formula & symmetry & system & method & remark & energy relative to the I4/m phase [meV/atom] \\
\hline
cubic PbTiO3 & Pm-3m & started as Pmmm & DFT-LDA & - & 6.70 \\
Sr2CdWO6 & Pmmn & - & DFT-LDA & doubtful: it includes the strain energy of another functional's geometry & 63.11 \\
Li$_6$NBr$_3$ & Fm$\bar{3}$m, #225 & - & DFT (PBE) & - & 28.38 \\
VO2 & Fm-3m & - & DFT (PBEsol) & doubtful: it includes the strain energy of another functional's geometry & 218.9 \\
niobium chloride NbCl$_5$ & Immm, #71 & - & DFT (PBE) & doubtful: it includes the strain energy of another functional's geometry & 354.3 \\
nickel oxide NiO$_2$ & P6$_3$/mmc, #194 & - & r²SCAN+rVV10 & doubtful: it includes the strain energy of another functional's geometry & -26.97 \\
lead zirconium oxide PbZrO$_3$ & P4mm, #99 & - & WC & doubtful: it includes the strain energy of another functional's geometry & -64.20 \\
SnS2 & Imma & - & PBEsol+D3(BJ) & doubtful: it includes the strain energy of another functional's geometry & 48.03 \\